First-principles data

r²SCAN gives a neutral Ru vacancy in KRuO3 [R-3] (70-atom cell) (remark: doubtful: the cells may differ in a second way, such as a distortion that only some of them made, so their differences needn't come from the stated change) a mean outward relaxation of the nearest neighbours around the defect of 0.399 Å and a maximum host-atom displacement Δr_max of 0.628 Å.
r²SCAN predicts that neutral Zn_Ir (next to 12 Ir) in Ir7Zn [Fm-3m, no. 225] (32-atom cell) has a mean outward relaxation of the nearest neighbours around the defect of 0.024 Å and a maximum host-atom displacement Δr_max of 0.024 Å.
r²SCAN predicts that a neutral Co-on-Ni antisite (next to 2 Co, 6 Fe and 4 Ni) in Fe2CoNi3 [Cmmm] (36-atom cell) has a mean outward relaxation of the nearest neighbours around the defect of -0.002 Å and a maximum host-atom displacement Δr_max of 0.030 Å.
r²SCAN predicts that a neutral Hf vacancy in Sc4HfNi5 [P4/mmm] (40-atom cell) has a mean outward relaxation of the nearest neighbours around the defect of 0.162 Å and a maximum host-atom displacement Δr_max of 0.349 Å.
r²SCAN gives a neutral In-on-Ga antisite (next to 3 As and 1 P) in In2GaPAs2 [Pm] (24-atom cell) a mean outward relaxation of the nearest neighbours around the defect of 0.119 Å and a maximum host-atom displacement Δr_max of 0.141 Å.
r²SCAN gives a neutral Cu-on-Au antisite (site 1 of 2) in Ba2Au3Cu [Fmmm] (36-atom cell) a mean outward relaxation of the nearest neighbours around the defect of -0.164 Å and a maximum host-atom displacement Δr_max of 0.171 Å.
r²SCAN gives a neutral Na-on-Br antisite in Na4BrI3 [Pm-3m] (32-atom cell) a mean outward relaxation of the nearest neighbours around the defect of 0.252 Å and a maximum host-atom displacement Δr_max of 0.252 Å.
r²SCAN gives neutral V_Pb (site 1 of 4) in Pb7STe6 [P-1, no. 2] (28-atom cell) a mean outward relaxation of the nearest neighbours around the defect of -0.032 Å and a maximum host-atom displacement Δr_max of 0.233 Å.
r²SCAN gives neutral Vac_C (site 2 of 2) in V4C3 [Cmmm, no. 65] (28-atom cell) a mean outward relaxation of the nearest neighbours around the defect of 0.065 Å and a maximum host-atom displacement Δr_max of 0.075 Å.
r²SCAN gives a neutral Zr-on-Fe antisite in Zr2Fe3Ge [P63/mmc] (36-atom cell) a mean outward relaxation of the nearest neighbours around the defect of 0.083 Å and a maximum host-atom displacement Δr_max of 0.113 Å.
r²SCAN gives neutral V_Hg in HgBa2CuO4 [P4/mmm, no. 123] (32-atom cell) a mean outward relaxation of the nearest neighbours around the defect of 0.646 Å and a maximum host-atom displacement Δr_max of 0.646 Å.
r²SCAN predicts that neutral V_Au in AuAg3 [C2/m, no. 12] (36-atom cell) has a mean outward relaxation of the nearest neighbours around the defect of -0.044 Å and a maximum host-atom displacement Δr_max of 0.061 Å.
r²SCAN gives neutral Vac_V in Zr2V3W [R-3m, no. 166] (24-atom cell) a mean outward relaxation of the nearest neighbours around the defect of 0.011 Å and a maximum host-atom displacement Δr_max of 0.072 Å.
r²SCAN gives neutral Ta_Pt in Ta4Pt [I4/m, no. 87] (25-atom cell) a mean outward relaxation of the nearest neighbours around the defect of -0.016 Å and a maximum host-atom displacement Δr_max of 0.131 Å.
HSE predicts that a neutral V vacancy in K2H2VOF5 [C2/c] (44-atom cell) has a mean outward relaxation of the nearest neighbours around the defect of 0.692 Å and a maximum host-atom displacement Δr_max of 1.436 Å.
r²SCAN predicts that neutral V_Cd (site 1 of 2) in Cd3Zn2Te5 [I-4m2, no. 119] (30-atom cell) has a mean outward relaxation of the nearest neighbours around the defect of -0.206 Å and a maximum host-atom displacement Δr_max of 0.207 Å.
r²SCAN predicts that neutral V_Ru in filled skutterudite ThRu4P12 (34-atom cell) has a mean outward relaxation of the nearest neighbours around the defect of 0.022 Å and a maximum host-atom displacement Δr_max of 0.089 Å.
GGA-PBEsol gives neutral V_Co in NpCo2 [Fd-3m, no. 227] (24-atom cell) a mean outward relaxation of the nearest neighbours around the defect of 0.075 Å and a maximum host-atom displacement Δr_max of 0.277 Å.
r²SCAN gives neutral V_Bi (site 1 of 3) in ScBi3S6 [P21/m, no. 11] (40-atom cell) a mean outward relaxation of the nearest neighbours around the defect of -0.075 Å and a maximum host-atom displacement Δr_max of 1.050 Å.
r²SCAN gives neutral V_Zn (site 2 of 2) in CaAu6Zn6 [C2/m, no. 12] (26-atom cell) a mean outward relaxation of the nearest neighbours around the defect of -0.070 Å and a maximum host-atom displacement Δr_max of 0.216 Å.
r²SCAN gives neutral La_Ag in La2RhAgBi4 [P-4m2, no. 115] (32-atom cell) (remark: doubtful: the cell's symmetry or starting geometry may have kept it from a lower structure) a mean outward relaxation of the nearest neighbours around the defect of 0.266 Å and a maximum host-atom displacement Δr_max of 0.294 Å.
r²SCAN predicts that neutral V_Sr in Sr2Pt3AgSn4 [P-4m2, no. 115] (30-atom cell) has a mean outward relaxation of the nearest neighbours around the defect of -0.018 Å and a maximum host-atom displacement Δr_max of 0.102 Å.
r²SCAN gives neutral V_Cl (next to 1 Mn) in Cs2CuMnCl6 [I4/mmm, no. 139] (30-atom cell) a mean outward relaxation of the nearest neighbours around the defect of 0.194 Å and a maximum host-atom displacement Δr_max of 0.241 Å.
r²SCAN predicts that neutral V_Ru in LaMnRuC2 [I-4m2, no. 119] (25-atom cell) has a mean outward relaxation of the nearest neighbours around the defect of 0.098 Å and a maximum host-atom displacement Δr_max of 0.198 Å.